Simulation summary

Q: What does DD-PBE0 on HSE06 geometries give for the N vacancy neighboring a Mg atom occupying a Ga lattice site in GaN (charge +1, spin 1/2, about Cs symmetry, nucleus: Ga with 4 N at 1.93 to 2.00 Å, 5.29 Å from the atom with the most spin, mean of 2 alike) (remark: this charge is never the stable one)?
A: The quadrupole coupling eQVzz/h of ⁶⁹Ga is 16.6 MHz and the net spin on the atom (in its Voronoi cell) is 0.003 electrons.